Simulation summary

| Crystal | Symmetry | Case | Method | Electron effective mass [electron masses] |
|---|---|---|---|---|
| InSiO3 | P-31m | - | r2SCAN | 0.37 |
| Rb2Al2Se3S | P1 | - | TASK | 0.73 |
| ScSiSe3 | R-3 | sheet, 4 layers | r2SCAN | 0.61 |
| Zn4As7P | P1 | - | PBEsol | 0.49 |